Simulation summary

DFT-PBEsol predicts that LaAlAs2O6 (R-3) has a density of 5.485 g/cm³, a mean distance to the nearest neighbour of 1.891 Å, a lattice constant a of 5.246 Å, a lattice constant c of 15.69 Å and a mean distance from the As site to its 3 nearest neighbours of 1.790 Å.

TASK gives the magnesium mercury telluride Mg$_{4}$HgTe$_{5}$ (R$\bar{3}$m) (at 2 GPa) a density of states within about 0.2 eV of the Fermi level of 0.066 states/eV per atom.

SevenNet-0 (machine-learned potential) predicts that the thallium aluminum fluoride Tl$_{2}$AlF$_{6}$ (C2/m) (remark: doubtful: it relaxed to a cell whose proportions differ from the given one's by over 8%) has a shear modulus (Hill average) of 4.63 GPa, a Young's modulus (Hill average) of 12.65 GPa, a Poisson's ratio (Hill average) of 0.368, a longitudinal speed of sound in a polycrystal of 1.908 km/s, a transverse speed of sound in a polycrystal of 0.873 km/s and an elastic Debye temperature of 114.6 K.

PET-OMat-S (machine-learned potential) gives Ca$_{8}$H$_{8}$SeTe$_{3}$ (C2/m) a shear modulus (Hill average) of 34.49 GPa, a Young's modulus (Hill average) of 82.03 GPa, a Poisson's ratio (Hill average) of 0.189, a longitudinal speed of sound in a polycrystal of 5.043 km/s, a transverse speed of sound in a polycrystal of 3.122 km/s and an elastic Debye temperature of 387.2 K.

SevenNet-l3i5 (machine-learned potential) predicts that the ruthenium nickel platinum silicide Ru$_{2}$NiPtSi$_{2}$ (P4/mmm) (remark: without LO-TO splitting) has a top optical phonon of 332 cm⁻¹.

DFT-PBEsol gives Hf5ZrMnMg5 (Imm2) (on the lattice of Hf5ZrMnZn5) a density of states within about 0.4 eV of the Fermi level of 0.525 states/eV per atom.

HSE12s gives BaCoC2O6 (R-3m) (spins alternating (10-10) planes) (remark: doubtful: the cells may be in different spin or electronic states, so their differences needn't come from the stated change) a computed band gap of 6.0 eV.

hybrid DFT (HSE06) gives BrPPbSr (R3m) (+1.5% uniaxial strain along [1-100], other dimensions held) a computed smallest direct gap of 1.959 eV.

hybrid DFT (HSE06) gives KBaAs (F-43m) a computed band gap of 1.5 eV.

hybrid DFT (HSE06) predicts that the scandium gallium telluride Sc$_{5}$GaTe$_{4}$ (I4/m) (at 2 GPa) has a density of states within about 0.2 eV of the Fermi level of 0.343 states/eV per atom.

r²SCAN+rVV10 predicts that the potassium copper manganese chloride KCuMnCl$_{6}$ (P312) has an energy of formation of -1.3 eV per atom.

MACE-MPA-0 (machine-learned potential) predicts that the Ta-Mo-Co compound TaMoCo (P3m1) has an energy of formation of 0.3 eV per atom.

DFT (LDA) gives BaBiLaO$_{6}$Sr (Cm) (on the lattice of BaSrLaTaO6) (remark: doubtful) a hole mass (harmonic mean over directions) of 1.170 m_e.

r²SCAN+rVV10 gives AsBa$_{3}$Br$_{2}$Cl (P4/mmm) a hole mass (harmonic mean over directions) of 0.372 m_e.

HSE03 gives the hafnium titanium zirconium oxide HfTiZr$_{2}$O$_{2}$ (P1) (at 6 GPa) a computed band gap of 0.0 eV.

PET-OMat-S (machine-learned potential) predicts that the La-Ir-Sn compound La$_{9}$Ir$_{2}$Sn$_{3}$ (P$\bar{3}$m1) (remark: without LO-TO splitting) has a top optical phonon of 185 cm⁻¹.

DFT (r2SCAN) predicts that the titanium iridium oxide TiIrO$_{3}$ (R3c) has a density of 8.846 g/cm³, a mean distance to the nearest neighbour of 1.989 Å, a lattice constant a of 5.024 Å, a lattice constant c of 14.85 Å and a mean distance from the Ir site to its 6 nearest neighbours of 2.100 Å.

hybrid DFT (HSE06) predicts that Al3GaN4 (Pm-3m) has an onset of strong absorption (10 per μm) of 6.843 eV, a reflectance at 589 nm of 14.47 %, a refractive index at 589 nm of 2.228, an extinction coefficient at 589 nm of 0.000, a refractive index at 193 nm of 2.769 and an extinction coefficient at 193 nm of 0.054.

DFT (r2SCAN) gives W3Sn (Pm-3n) a bulk modulus of 261 GPa.

DFT (r2SCAN) predicts that the Mn-Ru-Li compound MnRu$_{2}$Li (R$\bar{3}$m) (at 12 GPa) has a density of states within about 0.4 eV of the Fermi level of 0.885 states/eV per atom and a largest spin moment on one atom of 2.122 μB.

AM05 predicts that full-Heusler AlFe$_{2}$V has a density of states within about 0.2 eV of the Fermi level of 0.117 states/eV per atom.

DFT-PBEsol gives the manganese carbide Mn$_{2}$C (Pnnm) (+0.8% uniaxial strain along [010]) an energy relative to the unstrained cell of 0.388 meV/atom and a uniaxial stress, positive in tension of 1.629 GPa.

rVV10 gives P$_{2}$Se$_{8}$Te (C2/m) (remark: doubtful: it relaxed to a cell whose proportions differ from the given one's by over 8%) an energy of formation of 0.1 eV per atom.

DFT (r2SCAN) gives the Ru-Ga compound RuGa$_{2}$ (Fddd) (+0.5% biaxial strain in the (001) plane) a volume of 14 Å³ per atom.

rVV10 predicts that S$_{3}$SeZr$_{2}$ (Cm) has a density of states within about 0.2 eV of the Fermi level of 0.467 states/eV per atom.

DFT-PBEsol gives Sc6Se5 (C2/m) a bulk modulus of 78 GPa.

DFT-PBEsol gives GeNi$_{2}$SiTi$_{2}$ (P2$_{1}$/m) (at 12 GPa) a computed band gap of 0.0 eV.

hybrid DFT (HSE06) predicts that the barium copper oxide BaCu$_{3}$O$_{4}$ (Cmmm) (+2.25% uniaxial strain along [001], other dimensions held) (remark: doubtful) has a largest spin moment on one atom of 0.647 μB.

MACE-MPA-0 (machine-learned potential) predicts that Sn6Se5 (C2/m) has a volume of 28 Å³ per atom.

hybrid DFT (HSE06) gives the Au-Pd-In compound AuPd$_{4}$In (Cmmm) (remark: doubtful: it relaxed to a cell whose proportions differ from the given one's by over 8%) an energy of formation of -0.4 eV per atom.

hybrid DFT (HSE06) gives Zr2GeAs3 (P-4m2) a lowest optical phonon at the zone centre (negative if imaginary) of 56.18 cm⁻¹.

DFT (r2SCAN) gives the Hf-Pd-Ni-Al compound HfPdNiAl (F$\bar{4}$3m) a density of 10.18 g/cm³, a mean distance to the nearest neighbour of 2.698 Å, a lattice constant a of 6.231 Å and a mean distance from the Ni site to its 8 nearest neighbours of 2.698 Å.